Crystal, Space group, System, Theory, Remark, Result
beta-tin-type InSb, I-4m2, "(100) surface, 14.5 Å film", PBEsol, -, electronic DOS in a window of about ±0.2 eV centered on the Fermi energy 0.457 states/eV per atom
vulcanite (CuTe), Pmmn, "sheet, 2 layers", revPBE+D3(BJ), -, electronic DOS in a window of about ±0.2 eV centered on the Fermi energy 0.361 states/eV per atom
gold (Au), -, "(111) surface slab, thickness of about 9 Å, with substitution of the outermost Au by Fe", PBE, doubtful, electronic DOS in a window of about ±0.2 eV centered on the Fermi energy 0.645 states/eV per atom
cubic Sc2ZnAl, "Fm-3m, cubic", "(1 1 0) surface plane, 4.7-Å-thick slab", PBEsol, -, electronic DOS in a window of about ±0.2 eV centered on the Fermi energy 1.258 states/eV per atom
bcc indium, -, -, PBEsol, -, electronic DOS in a window of about ±0.2 eV centered on the Fermi energy 0.470 states/eV per atom; mean Fermi velocity ⟨v_F⟩ 14.89 10⁵ m/s
orthorhombic Cr2SbBr2I, "Pmm2, orthorhombic", "2D sheet, 2 monolayers", r2SCAN, doubtful, electronic DOS in a window of about ±0.2 eV centered on the Fermi energy 0.430 states/eV per atom
orthorhombic HfTiN2, "Pmmn, orthorhombic", -, PBE, -, electronic DOS in a window of about ±0.2 eV centered on the Fermi energy 0.341 states/eV per atom; Hill shear modulus 139.4 GPa; polycrystalline Young's modulus (Hill) 354.2 GPa; Poisson's ratio (Voigt–Reuss–Hill average) 0.271; longitudinal sound velocity v_l (polycrystalline) 6.709 km s⁻¹; transverse wave speed c_T in a polycrystalline solid 3.763 km s⁻¹
tetragonal CoNiAl2, "P4/mmm, tetragonal", "(1 1 0) surface plane, 4.0-Å-thick slab", PBEsol, doubtful, electronic DOS in a window of about ±0.2 eV centered on the Fermi energy 0.804 states/eV per atom
monoclinic Ta5VC6, "C2/m, monoclinic", "(1 0 0) surface plane, 6.6-Å-thick slab", PBEsol, -, electronic DOS in a window of about ±0.2 eV centered on the Fermi energy 0.425 states/eV per atom
orthorhombic MoFe2B4, "Immm, orthorhombic", "(0 0 1) surface plane, 6.3-Å-thick slab", WC, -, electronic DOS in a window of about ±0.2 eV centered on the Fermi energy 0.500 states/eV per atom; near-E_F spin polarization -30.09 %; highest spin moment of any atom 1.774 μ_B
tantalum diboride (TaB2), -, "(11-20) surface slab, slab thickness of about 9 Å", PBEsol, -, electronic DOS in a window of about ±0.2 eV centered on the Fermi energy 0.281 states/eV per atom
WMoSi4, -, "(100) surface slab, film thickness ca. 8 Å, Miller indices {001} in the underlying tetragonal lattice, Ge substitution at the outermost Si positions", WC, -, electronic DOS in a window of about ±0.2 eV centered on the Fermi energy 0.589 states/eV per atom
cubic titanium carbide, -, "(0 0 1) surface plane, 6.4-Å-thick slab", revPBE, -, electronic DOS in a window of about ±0.2 eV centered on the Fermi energy 0.190 states/eV per atom
GaSe, P63/mmc, "(10-10) surface, 13.1 Å film", MS2, -, electronic DOS in a window of about ±0.2 eV centered on the Fermi energy 0.345 states/eV per atom
tetragonal CuSnP2, "I-42d, tetragonal", -, PBE, -, electronic DOS in a window of about ±0.2 eV centered on the Fermi energy 0.520 states/eV per atom
RhNiAl2, P4/mmm, "(110) surface, 8.3 Å film", r2SCAN+rVV10, -, electronic DOS in a window of about ±0.2 eV centered on the Fermi energy 0.436 states/eV per atom